DFT results

formula; space group; system; theory; remark; surface energy [J/m²]
NaSr₃SiS₃; No. 2; (001) surface plane; r2SCAN; may be polar; 0.6